First-principles data

formula, symmetry, method, result
hexagonal Ga2Pt3Sc, P63/mmc, r2SCAN, average QTAIM charge of Sc 1.74 e; average QTAIM charge of Pt -1.05 e; average QTAIM charge of Ga 0.70 e
rhombohedral CsPuTe2, R-3m, r²SCAN+rVV10 shifted to the HSE06 gap, RI (long-wavelength limit) 2.39; optical dielectric constant 5.71; index of refraction n for 589 nm light 2.79; zero-frequency electronic birefringence Δn(0) 0.223; birefringence Δn at 589 nm 0.573; direct absorption onset at α = 1 μm⁻¹ 2.10 eV
tetragonal Fe2Ir6Ni, P42/mnm, r2SCAN, occupation n_3d per Fe atom 6.5; centroid of the occupied Fe 3d PDOS (E_F = 0) -3.56 eV; occupation n_3d per Ni atom 8.7; centroid of the occupied Ni 3d PDOS (E_F = 0) -2.32 eV; occupation n_5d per Ir atom 7.9; centroid of the occupied Ir 5d PDOS (E_F = 0) -3.71 eV
Ca3LaY2Te6, C2/m, r²SCAN+rVV10, CIE 1976 lightness 44; CIE 1976 a* coordinate 2; b* (CIELAB color) -15; chroma in the CIE L*a*b* colour space 15
Rb2Sn(IO3)6, R-3, r2SCAN, energy separation between the two highest valence bands 0.00 eV
triclinic C16H18Cu3N2O18P4, P-1, HSE06, calculated direct band gap 4.00 eV
hexagonal Cd2Er, P6/mmm, r2SCAN, occupation n_5d per Er atom 2.6; centroid of the occupied Er 5d PDOS (E_F = 0) -1.80 eV; occupation n_4d per Cd atom 9.9; centroid of the occupied Cd 4d PDOS (E_F = 0) -9.09 eV
monoclinic CsC6HO4Cl2·2H2O, P21/c, r²SCAN+rVV10 shifted to the HSE06 gap, "calculated absorption onset relative to the band gap 0.01 eV; direct absorption onset at α = 10 μm⁻¹ 2.21 eV; direct optical absorption coefficient α at λ = 589 nm 2.5 per μm; ideal solar cell efficiency η (thickness L = 0.5 μm, direct absorption) 19.6 %"
monoclinic As2CaMnO7, P21/c, r²SCAN+U, absolute value of the nuclear quadrupole coupling constant of manganese 52.9 MHz; highest pure quadrupole resonance frequency of manganese 15.8 MHz
monoclinic Ag4Se2Te3, C2/m, r²SCAN+rVV10, ΔH_f 0.05 eV per atom
trigonal CaGa2Pt2Sr, P-3m1, r2SCAN, V_zz at the Sr nucleus -5.54 ×10²¹ V/m²; EFG asymmetry parameter η at the Sr site 0.00; absolute value of the nuclear quadrupole coupling constant of strontium 40.9 MHz; highest pure quadrupole resonance frequency of strontium 6.81 MHz; V_zz at the Ca nucleus -1.17 ×10²¹ V/m²; EFG asymmetry parameter η at the Ca site 0.00
K2WO4, C2/m, r2SCAN, energy separation between the two highest valence bands 0.11 eV